hybrid DFT (HSE06) gives Si(110)–SiO2 interface model D with Ge migrating via Si³⁺–O–Si⁴⁺ (crossing no. 28, θ(Si–O–Si) = 158°) a formation energy referenced to the atom in crystalline Si of 4.39 eV, a final-state energy relative to the initial state of the hop of -0.166 eV and an activation energy for migration of 0.342 eV.
PET-MAD (a learned potential) predicts that Pb making the Si(0)-Si(+3)-O diffusion jump at the (110)-oriented Si/SiO2 boundary subjected to +4.0% strain (structural model A, entry no. 8: 2.34 Å Si-Si bond, 134° Si-O-Si angle) has a formation energy referenced to the atom in crystalline Si of 3.82 eV and a final-state energy relative to the initial state of the hop of -2.21 eV.
PET-MAD (a learned potential) gives the O–Sn_Si–O hop of Si at Si(110)/SiO2 (model A, site 28, Sn at the Si⁴⁺ position, θ(Si–O–Si) = 143°, 150°) at strain ε = -0.1% a formation energy referenced to the atom in crystalline Si of 1.51 eV and a final-state energy relative to the initial state of the hop of 1.95 eV.
hybrid DFT (HSE06) predicts that P hopping along Si³⁺-O-Si³⁺ at a Si(110)/SiO2 interface, model E (across 21: Si-O-Si 139°) has a formation energy referenced to the atom in crystalline Si of 4.19 eV and a final-state energy relative to the initial state of the hop of 0.867 eV.
PET-MAD (a learned potential) gives As hopping along Si²⁺-O-Si⁴⁺ at a thick Si(001)/SiO2 interface, model F (across 25: Si-O-Si 159°) at +4.0% strain a formation energy referenced to the atom in crystalline Si of 3.36 eV and a final-state energy relative to the initial state of the hop of 0.605 eV.
PET-MAD (a learned potential) gives Pb hopping along Ge(for Si⁰)-Si¹⁺-CH2(for O) at a Si(110)/SiO2 interface, model C (entry 45: Si-Si 2.39 Å, Si-O-Si 141°) at +3.2% strain a formation energy referenced to the atom in crystalline Si of 2.50 eV and a final-state energy relative to the initial state of the hop of -1.21 eV.
hybrid DFT (HSE06) predicts that S diffusion hop via Si⁰–Si³⁺–O at the SiO2/Si(111) interface (model E, entry 33, d(Si–Si) = 2.43 Å, ∠Si–O–Si = 131°) has a formation energy referenced to the atom in crystalline Si of -2.90 eV, a final-state energy relative to the initial state of the hop of 3.87 eV and an activation energy for migration of 4.58 eV.
PET-MAD (a learned potential) gives the Si diffusion jump along the Si³⁺-O-Si⁴⁺ linkage at the -4.0% strained Si(110)/SiO2 interface (model C, across 34, ∠Si-O-Si = 156°) a formation energy referenced to the atom in crystalline Si of 4.94 eV and an activation energy for migration of 0.527 eV.
HSE06 (VASP, on relaxed structures) predicts that the B hop along Si²⁺-O-Si³⁺ at Si(001)/SiO2 (interface model B, across site 19, ∠Si-O-Si = 148°, ε = -1.2%) has a formation energy referenced to the atom in crystalline Si of 3.11 eV and a final-state energy relative to the initial state of the hop of 0.491 eV.
PET-MAD (a learned potential) gives Te diffusion via the O–Si⁴⁺–O path around site 15 (∠Si–O–Si = 140° and 139°) in Si(001)/SiO2 interface model A at a strain of -8.0% a formation energy referenced to the atom in crystalline Si of 2.81 eV and an activation energy for migration of 1.15 eV.
hybrid DFT (HSE06) gives Te jump around site 31 in a-SiO2 model E (path As→Si⁴⁺→CH2, As and CH2 on O sites, Si-O-Si = 120°, 120°) a formation energy referenced to the atom in crystalline Si of -1.74 eV, a final-state energy relative to the initial state of the hop of 1.56 eV and an activation energy for migration of 3.54 eV.
PET-MAD (a learned potential) predicts that the As jump across Si–O–Si bridge 33 (149°) of the model A Si(111)–SiO2 interface at -2.5% strain, following Ge (in place of Si³⁺), NH (in place of O) and Si⁴⁺ in that order has a formation energy referenced to the atom in crystalline Si of 3.22 eV and a final-state energy relative to the initial state of the hop of 0.877 eV.
r²SCAN (CP2K, relaxed) gives O jump via Si(0)-Si(1+)-O (Si(111)/SiO2 interface, model E, entry #21, r(Si-Si) = 2.38 Å, θ(Si-O-Si) = 127°) at strain ε = -1.5% a formation energy referenced to the atom in crystalline Si of -0.852 eV and an activation energy for migration of 5.16 eV.
PET-MAD (a learned potential) predicts that Al diffusion via the O–Si⁴⁺–O path around site 9 (∠Si–O–Si = 133° and 132°) in Si(111)/SiO2 interface model A at a strain of -3.0% has a formation energy referenced to the atom in crystalline Si of 1.89 eV and a final-state energy relative to the initial state of the hop of 0.342 eV.
PET-MAD (a learned potential) gives N hopping along Ge(for Si⁰)-Ge(for Si³⁺)-S(for O) at a rough Si(001)/SiO2 interface (entry 19: Si-Si 2.35 Å, Si-O-Si 140°) a formation energy referenced to the atom in crystalline Si of -0.246 eV and an activation energy for migration of 2.13 eV.
PET-MAD (a learned potential) gives a-SiO2 model G, O migration path Si(4+)-NH-Si(4+) (O replaced by NH, across #21, Si-O-Si 130 deg) a formation energy referenced to the atom in crystalline Si of 2.61 eV and an activation energy for migration of 1.24 eV.
PET-MAD (a learned potential) predicts that carbon diffusing along Si³⁺–O–Si⁴⁺ bridge 13 (bond angle 142°) in SiO2/Si(110) interface model A strained by -0.1% has a formation energy referenced to the atom in crystalline Si of 4.73 eV and an activation energy for migration of 0.247 eV.
PET-MAD (a learned potential) gives a single Xe hop via Si⁰-Si²⁺-O (Si(001)/SiO2 interface, model A, entry no. 15, r(Si-Si) = 2.34 Å, θ(Si-O-Si) = 138°, strain ε = +5.0%) a formation energy referenced to the atom in crystalline Si of -1.40 eV and an activation energy for migration of 0.227 eV.
PET-MAD (a learned potential, repeats: 2x2x1) gives S hopping along Si⁴⁺-NH(for O)-Si⁴⁺ in amorphous SiO2, model A (across 31: Si-O-Si 142°) a formation energy referenced to the atom in crystalline Si of 0.931 eV and a final-state energy relative to the initial state of the hop of 0.113 eV.
PET-MAD (a learned potential) gives bismuth diffusing along Si³⁺–O–Si⁴⁺ bridge 33 (bond angle 149°) in SiO2/Si(111) interface model A strained by -3.8% a formation energy referenced to the atom in crystalline Si of 3.27 eV and a final-state energy relative to the initial state of the hop of 3.40 eV.